{"compound": "monoclinic Y2Zr2Se7", "space_group": "C2/m", "method": "SCAN0", "theoretical minimum vertical band gap [eV]": 2.789}
{"compound": "orthorhombic Ba4AgAuO6", "space_group": "Cmcm", "system": "under 20 GPa", "method": "DFT-PBEsol", "theoretical minimum vertical band gap [eV]": 1.690}
{"compound": "W3S2Se2Te2", "space_group": "P3m1", "system": "-2% biaxial strain in the (0001) plane", "method": "HSE06+D3(BJ)", "theoretical minimum vertical band gap [eV]": 0.979, "strain energy [meV/atom]": 14.21, "average in-plane stress (σxx + σyy)/2 (tensile > 0) [GPa]": -5.814}
{"compound": "tetragonal Hf3SiO8", "space_group": "I-42m", "method": "DFT-PBEsol", "theoretical minimum vertical band gap [eV]": 4.784}
{"compound": "rhombohedral PbZrO3 (lead zirconate)", "space_group": "R-3c", "method": "DFT-HSE06", "theoretical minimum vertical band gap [eV]": 3.797}
{"compound": "PdSiS2Te", "space_group": "C2/m", "system": "on the lattice of PdGeS2Te", "method": "rev-vdW-DF2", "theoretical minimum vertical band gap [eV]": 1.135}
{"compound": "cubic FrKAlAgCl6", "space_group": "F-43m", "method": "DFT-r2SCAN", "theoretical minimum vertical band gap [eV]": 2.855}
{"compound": "hexagonal KNbS2", "space_group": "P-6m2", "method": "MVS", "theoretical minimum vertical band gap [eV]": 1.470}
{"compound": "O1-nickel dioxide", "system": "uniaxial ε_[0001] = +3%, ε⊥ = 0", "method": "mTASK", "theoretical minimum vertical band gap [eV]": 2.069}
{"compound": "LaYO3", "space_group": "Imma", "system": "+2% biaxial strain in the (100) plane", "method": "DFT-PBEsol", "theoretical minimum vertical band gap [eV]": 3.482}
{"compound": "half-Heusler YNiSb", "method": "GW (G0W0 from PBE)", "theoretical minimum vertical band gap [eV]": 1.604}
{"compound": "rhombohedral C3I3N3", "space_group": "R-3c", "system": "under 1.5 GPa", "method": "r2SCAN+D3(BJ)", "theoretical minimum vertical band gap [eV]": 2.659}
{"compound": "orthorhombic Ga4Al4P5As3", "space_group": "Pmm2", "method": "M11-L", "theoretical minimum vertical band gap [eV]": 1.854}
{"compound": "orthorhombic Pb4SnSe2Te3", "space_group": "Imm2", "system": "(010) biaxial strain, ε∥ = +4.5%, ε⊥ = 0", "method": "DFT-HSE06", "theoretical minimum vertical band gap [eV]": 1.023, "strain energy [meV/atom]": 27.32, "average in-plane stress (σxx + σyy)/2 (tensile > 0) [GPa]": 2.670}
{"compound": "Ge2SeTe", "system": "sheet, +3% uniaxial strain along a shortest lattice vector", "method": "DFT-HSE06", "theoretical minimum vertical band gap [eV]": 1.096, "hole effective mass (harmonic mean over directions) [m_0]": 0.109}
{"compound": "triclinic Ag4Zn2Si2SeSTe6", "space_group": "P1", "system": "in the unit cell of Ag4Cd2Si2SeSTe6", "method": "DFT-HSE06", "theoretical minimum vertical band gap [eV]": 0.715}